Simulation summary

decomposition of adsorbed RuO(CH2CHCH2) to adsorbed RuO and adsorbed CH2CHCH2 on the Ru(0001) surface by RPBE//rev-vdW-DF2 (remark: this method puts whole depositions too far uphill) → ΔEr (each adsorbed species calculated separately) 0.05 eV
bare W(110) surface, reaction Mo(NtBu)2(NMe2)2 → Mo(NtBu)(NMe2)2* + NtBu* (Mo(NtBu)2(NMe2)2 = bis(tert-butylimido)bis(dimethylamido)molybdenum), 1.48 nm² surface unit cell by RPBE//r2SCAN+rVV10 (remark: not checked against measurements; other bonds change too) → final-state energy with products adsorbed, relative to reactants at infinite separation -2.14 eV
transfer of the acetylacetonate ligand from adsorbed Al(CH3CH(CH2)CH3)2(acac) to the Al/Co-terminated CoAl(110) surface to leave adsorbed Al(CH3CH(CH2)CH3)2, acac: acetylacetonate by optB88-vdW//rev-vdW-DF2 (remark: this method puts whole depositions too far uphill) → ΔEr (each adsorbed species calculated separately) 0.27 eV
the reaction Ti(NH)Cl2* → Ti(HCl)NCl* on N/Ti-terminated TiN(100) by rev-vdW-DF2 (remark: this method puts whole depositions too far uphill) → ΔEr (each adsorbed species calculated separately) 2.86 eV
Re(0001) with 1.0 Br per nm² on its terrace, etch step *ReBr + *Br → ReBr2(g) (the Re is an adatom, and takes Br from the terrace), 1.05 nm² cell by RPBE//r2SCAN+rVV10 (remark: not checked against measurements; the open-shell product is less sure) → energy of reaction with the products at infinite separation 4.92 eV, reaction energy of the product desorption step 4.59 eV
otherwise H-passivated Si(001)-2×1 surface with non-rebonded SB steps, reaction Cl* + H* → HCl(g) (recombinative desorption) at two neighbouring atoms of a step's edge (Ge-Cl and Ge-H), surface cell area 4.73 nm² by HSE06-D3(BJ)//r2SCAN+rVV10 (remark: not checked against measurements; a state with two lone dangling bonds may have a lower, spin-polarized form) → reaction energy to the adsorbed products, before desorption 2.14 eV
amorphous Al2O3 with 7.2 OH/nm², reaction [C4H4N]* + MoCl5 → Cl* + [C4H4N]MoCl4 at a full inhibitor layer of pyrrole (bound by pyrrole + OH* → C4H4N* + H2O; 2.7 per nm²), 1.11 nm² surface unit cell by rev-vdW-DF2//r2SCAN+rVV10 (remark: not checked against measurements; one patch of a glass that a learned potential made; the slab has a lower form) → final-state energy with products adsorbed, relative to reactants at infinite separation 0.15 eV, overall reaction energy, separated reactants to separated products 0.24 eV
bond scission in adsorbed CH3 yielding CH2* + H* on the Ni/Si termination of NiSi(010) (Miller indices for b < a < c) by RPBE//rev-vdW-DF2 (remark: not checked against measurements) → ΔEr (each adsorbed species calculated separately) 0.09 eV